Computed values

Calculations on Rb2Bi2O5 (P1) with PBEsol (remark: doubtful: the cells may differ in a second way, such as a distortion that only some of them made, so their differences needn't come from the stated change) yield a reciprocal of the direction-averaged inverse hole effective mass of 4.552 m_e and a highest Γ-point phonon frequency of the simulation cell of 595.8 cm-1.
Calculations on a sheet of tetragonal ordered AuBr0.5I0.5 (P4_2cm) (1 layer) with TASK yield a reciprocal of the direction-averaged inverse hole effective mass of 0.486 m_e.
Calculations on monoclinic Mg8Zn2S8TeSe (Cm) with HLE17 yield a reciprocal of the direction-averaged inverse hole effective mass of 0.480 m_e.
With PBEsol, we obtain for Zn2GaNO2 (Cmc21) a reciprocal of the direction-averaged inverse hole effective mass of 0.568 m_e.
Calculations on triclinic RbSnCl2I (P-1) with LDA (remark: doubtful) yield a reciprocal of the direction-averaged inverse hole effective mass of 0.451 m_e.
With TM, we obtain for trigonal YGaN2 (P3m1) (remark: doubtful) a reciprocal of the direction-averaged inverse hole effective mass of 1.723 m_e.
Calculations on a sheet of monoclinic InTaOBr4 (C2) (4 layers) with PBEsol yield a reciprocal of the direction-averaged inverse hole effective mass of 0.384 m_e.
With PBEsol, we obtain for AgAuAl2O4 (C2/m) a reciprocal of the direction-averaged inverse hole effective mass of 0.466 m_e and an E_mix (ref. AgAlO2 and AuAlO2, both P63/mmc) of -14.42 meV per atom.
Calculations on monoclinic Ba4AgAuO4F2 (C2/m) with PBEsol (remark: doubtful) yield a reciprocal of the direction-averaged inverse hole effective mass of 5.635 m_e.
Calculations on tetragonal KAuSeS (I4/m) with r2SCAN yield a reciprocal of the direction-averaged inverse hole effective mass of 1.893 m_e and an E_mix (ref. KAuSe2 and KAuS2, both P4/mbm) of 4.261 meV per atom.
Calculations on monoclinic AgNbO3 (P2_1/c) with PBEsol (remark: doubtful) yield a reciprocal of the direction-averaged inverse hole effective mass of 1.832 m_e.
With MS-PBEl, we obtain for monoclinic Fr4Mg2SeS3 (Cm) a reciprocal of the direction-averaged inverse hole effective mass of 1.685 m_e and an E_mix (ref. Fr2MgS2 and Fr2MgSe2, both Ibam) of 1.021 meV per atom.
Calculations on Hf4ZrSe10 (C2/m) with LDA (remark: doubtful: the gap is so narrow that the bands may be inverted) yield a reciprocal of the direction-averaged inverse hole effective mass of 0.218 m_e.
With rVV10, we obtain for a sheet of rhombohedral Bi2Te3 (R3m) (2 layers) a reciprocal of the direction-averaged inverse hole effective mass of 0.283 m_e.
With TASK, we obtain for monoclinic ordered Hf0.4Zr0.6Se2 (C2/m) a reciprocal of the direction-averaged inverse hole effective mass of 0.310 m_e.
Calculations on triclinic Y3GaSe4S2 (P1) with PBEsol (remark: doubtful) yield a reciprocal of the direction-averaged inverse hole effective mass of 0.528 m_e.
With mBEEF, we obtain for orthorhombic BaCaAl4Se4Te4 (C222) a reciprocal of the direction-averaged inverse hole effective mass of 0.687 m_e.
Calculations on rhombohedral SrMgBiI (R-3m) with SCAN yield a reciprocal of the direction-averaged inverse hole effective mass of 0.312 m_e.
With r2SCAN, we obtain for monoclinic Al8P5Bi2As (Pm) a reciprocal of the direction-averaged inverse hole effective mass of 0.277 m_e and an E_mix (ref. Al8P5As3 and Al8P5Bi3, both Pm) of 12.23 meV per atom.
Calculations on BaSr2Te3 (C2/c) with LDA yield a reciprocal of the direction-averaged inverse hole effective mass of 0.343 m_e.
With PBEsol, we obtain for Sc4SiGeO10 (I-4m2) a reciprocal of the direction-averaged inverse hole effective mass of 1.950 m_e, a G_VRH of 83.42 GPa, a Young's modulus (Voigt–Reuss–Hill average) of 214.4 GPa, a highest Γ-point phonon frequency of the simulation cell of 902.6 cm-1, an E_mix (ref. Sc2SiO5 and Sc2GeO5, both I41/amd) of 3.114 meV per atom and a Poisson's ratio (Voigt–Reuss–Hill average) of 0.285.
With r2SCAN, we obtain for triclinic Cs2Ti2TeSe3 (P1) (remark: doubtful) a reciprocal of the direction-averaged inverse hole effective mass of 4.018 m_e.
Calculations on tetragonal Mg2AgInSe4 (I-42m) with PBEsol yield a reciprocal of the direction-averaged inverse hole effective mass of 0.325 m_e, a G_VRH of 14.20 GPa, a Young's modulus (Voigt–Reuss–Hill average) of 38.95 GPa, an elastic stiffness constant C11 of 62.56 GPa, an elastic stiffness constant C12 of 46.31 GPa and an elastic stiffness constant C13 of 44.34 GPa.
Calculations on orthorhombic SrCaMgPSb (Cmc2_1) with r2SCAN yield a reciprocal of the direction-averaged inverse hole effective mass of 0.487 m_e.
Calculations on CaPbGeO4 (Fdd2) with BEEF-vdW yield a reciprocal of the direction-averaged inverse hole effective mass of 1.608 m_e.
Calculations on rhombohedral TlInB2O6 (R-3) with r2SCAN yield a reciprocal of the direction-averaged inverse hole effective mass of 1.486 m_e and an E_mix (ref. InBO3 and TlBO3, both R-3c) of -1.446 meV per atom.
With r²SCAN+D3(BJ), we obtain for a sheet of SnO2 (P-3m1) (1 layer) (remark: doubtful) a reciprocal of the direction-averaged inverse hole effective mass of 3.449 m_e.
With BEEF-vdW, we obtain for trigonal AlSiS3 (P-31m) a reciprocal of the direction-averaged inverse hole effective mass of 0.531 m_e.
Calculations on rhombohedral Y3LaO6 (R-3) with PBEsol yield a reciprocal of the direction-averaged inverse hole effective mass of 1.835 m_e.
Calculations on monoclinic Al6N4AsP (Cm) with HSE06 yield a reciprocal of the direction-averaged inverse hole effective mass of 0.944 m_e and an E_mix (ref. Al3N2P and Al3N2As, both Cmc21) of 1.629 meV per atom.
Calculations on rock-salt MgSe (Fm-3m) with HSE12 yield a reciprocal of the direction-averaged inverse hole effective mass of 0.369 m_e, a G_VRH of 46.14 GPa, a Young's modulus (Voigt–Reuss–Hill average) of 112.7 GPa, an elastic stiffness constant C11 of 126.5 GPa, an elastic stiffness constant C12 of 37.61 GPa and an elastic stiffness constant C44 of 47.28 GPa.
Calculations on a sheet of SnPtSe4 (C2/m) (3 layers) with optB88-vdW yield a reciprocal of the direction-averaged inverse hole effective mass of 0.407 m_e.